Simulation summary

Compound  System  Theory  Remark  Surface stress along the 6.73 Å cell edge (tensile positive) [N/m]  Surface stress in the in-plane direction orthogonal to the 6.73 Å edge of the surface cell (positive values tensile) [N/m]  Absolute shear surface stress along the 6.73 Å lattice vector [N/m]
free-standing (-111) slab of monoclinic (P21/c) Hf0.5Zr0.5O2 with 10 cation layers  Hf and Zr in alternate planes, bare  r2SCAN+rVV10  not checked against measurements  3.75  2.27  0.13